Calculated properties

Calculations on Li<sub>5</sub>Ba<sub>3</sub>Ga (P-62m, hexagonal) with r2SCAN+rVV10 yield a D<sub>calc</sub> of 2.77 g cm⁻³, a cohesive energy of 2.00 eV per atom and a N(E<sub>F</sub>) of 0.82 per eV per atom.
Calculations on CsWF4 (P4/mmm) with r2SCAN+U yield a net magnetization of 0.00 μB per atom.
With HSEsol, we obtain for CsBaBr<sub>3</sub> (C2/m, monoclinic) a net magnetization of 0.00 μB per atom.
Calculations on Sc<sub>5</sub>MnSi<sub>4</sub> (C2/m, monoclinic) with DFT-PBE yield a formation energy per atom of -0.69 eV per atom.
With rev-vdW-DF2, we obtain for PdTaNbS<sub>6</sub> (Cm, monoclinic) a cell volume per atom of 19.3 A^3/atom.
Calculations on CuMn<sub>2</sub>O<sub>3</sub> (Immm, orthorhombic) with DFT-r2SCAN yield a formation energy per atom of -1.50 eV per atom.
With r2SCAN+U, we obtain for LiGdTi<sub>2</sub>O<sub>6</sub> (Pmc2<sub>1</sub>, orthorhombic) a net magnetization of 0.00 μB per atom.
With DFT-r2SCAN, we obtain for HgTaS<sub>3</sub> (Cmcm, orthorhombic) a formation energy per atom of -0.68 eV per atom.
With DFT-HSE06, we obtain for LiAlSiO<sub>4</sub> (I-4, tetragonal) a theoretical min. direct gap of 7.60 eV.
Calculations on RbAgHgO<sub>2</sub> (C2/c, monoclinic) (spin-unpolarized) with r2SCAN+rVV10 yield a G-modulus of 10 GPa and a modulus of elasticity of 28 GPa.
With DFT-HSE06, we obtain for Lu2TaN3I2 (R3m) a theoretical bandgap energy of 0.00 eV.
Calculations on Th<sub>2</sub>AsI<sub>2</sub> (R-3m, rhombohedral) with DFT-PBE yield a D<sub>calc</sub> of 7.07 g cm⁻³, a decomposition energy ΔE<sub>d</sub> (compound minus competing phases) of -48 meV/atom, a cohesive energy of 4.89 eV per atom and a N(E<sub>F</sub>) of 0.62 per eV per atom.
Calculations on ReMn6Ir6 (P4/mmm) with DFT-r2SCAN yield a net magnetization of 0.00 μB per atom.
Calculations on Rb3LuO3 (C2/m) with DFT-HSE06 yield a formation energy per atom of -1.92 eV per atom.
With r2SCANh, we obtain for Cs<sub>2</sub>ZnSiO<sub>4</sub> (I-4, tetragonal) a theoretical bandgap energy of 5.70 eV.
Calculations on CsBrF<sub>4</sub> (P4/mmm, tetragonal) with DFT-HSE06 yield a theoretical min. direct gap of 5.37 eV, a D<sub>calc</sub> of 3.22 g cm⁻³ and a decomposition energy ΔE<sub>d</sub> (compound minus competing phases) of 18 meV/atom.